Simulation summary

According to HSE06+SOC, the Si1−xGex (x = 0.75)–Ge1−xSnx (x = 0.125) heterointerface on Ge(001) (remark: the electron barrier from the first layer into the second missed its lab check) has a conduction band step from Si0.25Ge0.75 to Ge0.875Sn0.125 of 0.028 eV and a calculated Eg(Ge0.875Sn0.125) of 0.461 eV. According to DFT (r2SCAN), aluminate sodalite Ca4Al6O12S (300 K) has a median velocity of the phonons responsible for heat conduction of 3.0 km s⁻¹. At the DFT (r2SCAN) level, HfTi2NiIr2Al3 (Amm2, no. 38) shows a Vzz at the Hf nucleus of 17.2 ×10²¹ V/m², a hafnium electric field gradient (EFG) asymmetry parameter of 0.38, a magnitude of the Hf quadrupole coupling constant of 1398 MHz and a highest ν_NQR(Hf) of 295 MHz. According to DFT (r2SCAN), Bi6MoO12 (R-3, no. 148) has a polaron effective mass m*p (electron) of 1.9 m₀. At the DFT (r2SCAN) level, La3Ni3Ir (Cmcm, no. 63) shows a Vzz at the Ir nucleus of 32.5 ×10²¹ V/m², an iridium electric field gradient (EFG) asymmetry parameter of 0.79, a magnitude of the Ir quadrupole coupling constant of 641 MHz and a highest ν_NQR(Ir) of 352 MHz. According to DFT (r2SCAN), SbP3O9 (C2221, no. 20) has a Froehlich coupling parameter of the electron polaron of 6.93. According to HSE06+SOC, Sb2S3 (R-3m, no. 166) has an intrinsic conductivity per unit relaxation time (σ/τ) at T = 300 K of 1.7e-06 ×10¹⁸ per Ω m s. According to DFT (r2SCAN), 197Au Mössbauer spectroscopy of MnPtAu2 (P4/mmm, no. 123) has an electric quadrupole splitting at the gold nucleus of 1.38 mm/s.